Calculated properties

At the HSE06 on r²SCAN geometries level, a Zn atom (bonded to 4 O; 3.66 Å from the defect) at interstitial H (charge -1; as H on metal; nearest metals Zn at 1.7 Å, In at 2.0 Å, Ga at 2.4 Å, Zn at 3.0 Å and Ga at 3.1 Å) in amorphous InGaZnO₄ generated with a cooling rate of 3 K/ps (remark: such values missed their lab check; a learned potential made the glass; usually not the lowest form at this charge) shows a ⁶⁷Zn NQCC (C_Q) of 27.5 MHz.